{"compound": "monoclinic ZrO2", "system": "Al_Zr–Ga_Zr complex, lowest-energy structure taken separately for each charge", "method": "r2SCAN meta-GGA", "remark": "not checked against measurements", "relaxation volume at charge -2, Fermi level at the top of the valence band [Å³]": -2.1, "ΔV_rel (q = -2, EF = EC) [Å³]": -2.3, "slope of defect formation energy vs. (001) biaxial tensile strain, charge state -2, Fermi level at VBM [meV/%]": 205, "strain derivative of the defect formation energy under uniaxial tension along [100], charge state -2, Fermi level at the VBM [meV/%]": -44}
{"compound": "4H-SiC", "space_group": "No. 186", "system": "complex of a B dopant on a C site and a vanadium dopant on a Si site, lowest-energy structure taken separately for each charge", "method": "r2SCAN meta-GGA", "remark": "not checked against measurements", "relaxation volume at charge -1, Fermi level at the top of the valence band [Å³]": 8.3, "ΔV_rel (q = -1, EF = EC) [Å³]": 7.9, "slope of defect formation energy vs. (001) biaxial tensile strain, charge state -1, Fermi level at VBM [meV/%]": -260, "dE_f/dε for uniaxial stress ∥ [100] (ε > 0 in tension, q = -1, EF = E_VBM, min. over orientations) [meV/%]": -109, "max. dE_f/dε over orientations (uniaxial stress ∥ [100], tensile ε > 0, q = -1, EF = E_VBM) [meV/%]": -94}